Simulation summary

* Pb0.257Sr0.743Te (Fm-3m), random solid solution: HSE06 hybrid DFT calculated band gap 2.8 eV
* (Ga0.875As0.125)2O3 (C2/m), random solid solution: HSE06 hybrid DFT calculated band gap 2.8 eV
* C20H20N2O8Zn (P-1): r2SCAN+rVV10 exfoliation energy (E_exf) 19.4 meV Å⁻², E_exfoliation 40 meV/atom, ionisation energy of the monolayer 5.37 eV, monolayer electron affinity 3.38 eV
* (10-10)-oriented Ca5Ir3O12 surface (P-62m), top layer O, then O and CaIr: r2SCAN meta-GGA E_vac − E_F 5.2 eV
* Cd3MnCl8 (R-3m): r2SCAN+U+rVV10 atomic volume 24 Å3/atom
* (001)-oriented GdPd2Ge2 surface (I4/mmm), top layer half a layer of Gd, then Ge: r2SCAN meta-GGA displacement of surface gadolinium atoms away from the middle of the slab -0.45 Å
* (110)-oriented ZrRuIrGa surface (F-43m), top layer ZrRuIrGa, then ZrRuIrGa: r2SCAN meta-GGA displacement of surface zirconium atoms away from the middle of the slab 0.08 Å, displacement of surface ruthenium atoms away from the middle of the slab -0.12 Å, displacement of surface iridium atoms away from the middle of the slab -0.14 Å, displacement of surface gallium atoms away from the middle of the slab 0.11 Å
* (101)-oriented Ti3Ni4Sb4 surface (I-42m), top layer Ni, then TiSb and Ni: r2SCAN meta-GGA E_vac − E_F 4.2 eV